Simulation summary

According to optB88-vdW//rev-vdW-DF2, the surface reaction SiN(ads) → N(ads) + Si(ads) on Rh(111) (remark: the same calculation in rev-vdW-DF2 missed its lab check) has a forward activation barrier from the adsorbed reactant of 0.31 eV.
At the rev-vdW-DF2 level, CCN* → CN* + C* on Si-terminated tetragonal MoSi₂(112) (remark: this method missed its lab check) shows a forward activation barrier from the adsorbed reactant of 1.85 eV.
According to RPBE//rev-vdW-DF2, scission of surface-bound CHCCHCH(C)O into surface-bound CHCCH and CCHO on Mo(111) has a forward activation barrier from the adsorbed reactant of 0.63 eV.
At the optB88-vdW//rev-vdW-DF2 level, the reaction CCHC(C)CHC* → CCHCCHC* + C* on Ru(10-11) (remark: the same calculation in rev-vdW-DF2 missed its lab check) shows a forward activation barrier from the adsorbed reactant of 1.67 eV.